HISS gives the (100) surface of Sr2MnO3Cl [P4/nmm] (3.9 Å film) a computed E<sub>g</sub> of 2.52 eV.
HISS+SOC predicts that Be<sub>2</sub>ZnTe<sub>3</sub> (beryllium zinc telluride) [Cc] has a computed E<sub>g</sub> of 2.67 eV.